1. amorphous In-Zn mixed oxide with a molar In-to-Zn ratio of 1:3, O atom (bonded to 1 In and 2 Zn; to 2 In and 2 Zn without the defect; 1.66 Å from the defect) at interstitial H (charge +1; as a hydroxyl; nearest metals Zn at 2.3 Å, Zn at 2.5 Å, In at 2.8 Å, In at 2.8 Å and In at 3.0 Å): r2SCAN (remark: such values missed their lab check; a learned potential made the glass; includes a lasting rearrangement of the glass) C_Q (e²qQ/h) of ¹⁷O 3.79 MHz, asymmetry η<sub>Q</sub> of the quadrupole coupling tensor 0.50
2. amorphous In-Ga-Zn oxide (In:Ga:Zn = 1:4:1), O atom (bonded to 1 In and 2 Ga; 3.83 Å from the defect) at an O vacancy (charge +2; the missing O was bonded to 1 In and 2 Ga; nearest metals Ga at 2.6 Å, In at 2.6 Å, Ga at 2.8 Å, Ga at 3.0 Å and Ga at 3.2 Å): LAK on r2SCAN geometries (remark: such values missed their lab check; a learned potential made the glass) C_Q (e²qQ/h) of ¹⁷O 5.53 MHz
3. amorphous Ga-Zn oxide (Ga:Zn = 5:1), O atom (bonded to 2 Ga and 1 Zn at 1.81 to 2.02 Å), defect-free, quenched sample 8: r2SCAN (remark: such values missed their lab check; a learned potential made the glass) C_Q (e²qQ/h) of ¹⁷O 5.45 MHz, asymmetry η<sub>Q</sub> of the quadrupole coupling tensor 0.27
4. amorphous In-Ga mixed oxide with a molar In-to-Ga ratio of 1:2, O atom (bonded to 1 In and 2 Ga at 1.86 to 2.08 Å), no defects, quench #4: r2SCAN (remark: such values missed their lab check; a learned potential made the glass) C_Q (e²qQ/h) of ¹⁷O 4.16 MHz, asymmetry η<sub>Q</sub> of the quadrupole coupling tensor 0.23
5. amorphous Ga-Zn mixed oxide with a molar Ga-to-Zn ratio of 2:1, O atom (bonded to 2 Ga and 1 Zn; 3.78 Å from the defect) at interstitial H (charge -1; as a hydroxyl; nearest metals Ga at 2.5 Å, Zn at 2.5 Å, Ga at 2.5 Å, Ga at 2.7 Å and Ga at 2.8 Å): HSE06 on r2SCAN geometries (remark: such values missed their lab check; a learned potential made the glass; metals trap two of the electrons) C_Q (e²qQ/h) of ¹⁷O 6.65 MHz
6. amorphous In-Ga-Zn-O (In:Ga:Zn = 2:1:2), O atom (bonded to 3 In at 2.07 to 2.12 Å), no defects, quench #6: r2SCAN (remark: such values missed their lab check; a learned potential made the glass) C_Q (e²qQ/h) of ¹⁷O 4.99 MHz, asymmetry η<sub>Q</sub> of the quadrupole coupling tensor 0.13
7. amorphous In-Ga-Zn oxide (In:Ga:Zn = 3:1:1), O atom (bonded to 3 In and 1 Zn; 2.97 Å from the defect) at an O vacancy with one H 4.0 Å away (charge -1; as H on metal; the missing O was bonded to 2 In and 2 Zn; the metals nearest to the vacant site are Ga at 1.6 Å, In at 1.6 Å, Zn at 2.1 Å, Ga at 3.2 Å and Zn at 3.4 Å): LAK on r2SCAN geometries (remark: such values missed their lab check; a learned potential made the glass; it may ionize in a larger cell; metals trap two of the electrons, and in HSE06 such forms are almost never as stable as charge +1) C_Q (e²qQ/h) of ¹⁷O 2.63 MHz
8. amorphous In-Ga-Zn-O (In:Ga:Zn = 2:1:3), O atom (bonded to 3 In and 1 Zn; 1.81 Å from the defect) at interstitial H (charge -1; as a hydroxyl; nearest metals Zn at 2.3 Å, Zn at 2.4 Å, Zn at 2.5 Å, Zn at 2.6 Å and In at 2.8 Å): r2SCAN (remark: such values missed their lab check; a learned potential made the glass; metals trap two of the electrons, and in HSE06 such forms are almost never as stable as charge +1; includes a lasting rearrangement of the glass; the sign means little, as η is near 1) C_Q (e²qQ/h) of ¹⁷O -1.83 MHz, asymmetry η<sub>Q</sub> of the quadrupole coupling tensor 0.93
9. amorphous In-Ga-Zn-O (In:Ga:Zn = 4:1:1), O atom (bonded to 2 In, 1 Ga and 1 Zn at 1.99 to 2.17 Å), no defects, quench #5: HSE06 on r2SCAN geometries (remark: such values missed their lab check; a learned potential made the glass; the sign means little, as η is near 1) C_Q (e²qQ/h) of ¹⁷O -1.99 MHz
10. amorphous In-Ga mixed oxide with a molar In-to-Ga ratio of 1:5, O atom (bonded to 3 Ga; 2.37 Å from the defect) at an O vacancy (charge +2; the missing O was bonded to 3 Ga; nearest metals Ga at 1.8 Å, Ga at 2.0 Å, Ga at 2.3 Å, Ga at 2.5 Å and Ga at 3.2 Å): r2SCAN (remark: such values missed their lab check; a learned potential made the glass; includes a lasting rearrangement of the glass) C_Q (e²qQ/h) of ¹⁷O 4.70 MHz, asymmetry η<sub>Q</sub> of the quadrupole coupling tensor 0.46
11. amorphous In-Ga-Zn oxide (In:Ga:Zn = 3:2:1), O atom (bonded to 2 In and 1 Ga; 3.18 Å from the defect) at an O vacancy holding one H (charge +1; as H on metal; the missing O was bonded to 4 In; nearest metals In at 2.0 Å, In at 2.2 Å, In at 2.2 Å, In at 2.3 Å and Ga at 3.3 Å): LAK on r2SCAN geometries (remark: such values missed their lab check; a learned potential made the glass) C_Q (e²qQ/h) of ¹⁷O 4.44 MHz
12. amorphous In-Ga-Zn-O (In:Ga:Zn = 1:3:2), O atom (bonded to 1 In, 2 Ga and 1 Zn; 3.58 Å from the defect) at interstitial H (charge +1; as a hydroxyl; nearest metals Zn at 2.3 Å, Ga at 2.3 Å, Zn at 2.8 Å, Ga at 2.9 Å and Ga at 3.0 Å): r2SCAN (remark: such values missed their lab check; a learned potential made the glass; includes a lasting rearrangement of the glass) C_Q (e²qQ/h) of ¹⁷O -1.50 MHz, asymmetry η<sub>Q</sub> of the quadrupole coupling tensor 0.38